Simulation summary

We ran PBEsol on V_{Co}× in NbIrCo2 in P4/mmm, tetragonal (32 atoms/cell) and found that its density of states within about 0.4 eV of the Fermi level is 0.933 states/eV per atom.